First-principles data

* Au₆CuIn₂ [P4₂/mnm]: DFT (PBEsol) density of states within about 0.4 eV of the Fermi energy 0.243 states/eV per atom
* InAl5N4P2 [Cm], Ge substituting for Al (site 3 of 5), 1 in 15: r2SCAN meta-GGA density of states within about 0.4 eV of the Fermi energy 0.055 states/eV per atom
* Ta₂CrFe₂Ru [C2/m]: DFT-LDA density of states within about 0.4 eV of the Fermi energy 1.235 states/eV per atom, electron spin polarization in an energy window around EF -7.08 %, largest local magnetic moment (spin contribution) 0.532 μ_B
* ZrTiSi [P31m], neutral V_Zr defect, 27-site supercell: DFT (PBEsol) density of states within about 0.4 eV of the Fermi energy 0.842 states/eV per atom
* Nb₂Sn [I4/mmm], neutral V_Sn defect, 27-site supercell: HSE06 hybrid DFT density of states within about 0.4 eV of the Fermi energy 0.533 states/eV per atom
* Zr₂GaN [P6₃/mmc], neutral Gaᵢ defect, 32-site supercell: vdW-DF density of states within about 0.4 eV of the Fermi energy 0.383 states/eV per atom
* Ca₂La₄As₃N₂ [I4/mmm]: DFT-LDA density of states within about 0.4 eV of the Fermi energy 0.227 states/eV per atom
* Fe₄GaAl₃ [Pmmm], Zn_Fe defect (next to 6 Al and 2 Ga), 25% Zn-doped: DFT-LDA density of states within about 0.4 eV of the Fermi energy 0.889 states/eV per atom, net magnetic moment of the simulation cell (spin only) 0.000 μ_B, largest local magnetic moment (spin contribution) 0.000 μ_B
* Ta₃NbMo₂ [P4/mmm], neutral V_Mo defect, 24-site supercell: r²SCAN+SOC density of states within about 0.4 eV of the Fermi energy 0.974 states/eV per atom
* YSc₂Hf₃C₆ [C2/m]: TM density of states within about 0.4 eV of the Fermi energy 0.481 states/eV per atom
* SrIr₄Ga₂Ge₄ [I-42m]: r²SCAN+SOC density of states within about 0.4 eV of the Fermi energy 0.203 states/eV per atom
* HfZrCoSi₂ [I-4m2]: N12 density of states within about 0.4 eV of the Fermi energy 0.828 states/eV per atom, electron spin polarization in an energy window around EF 9.48 %, largest local magnetic moment (spin contribution) 0.672 μ_B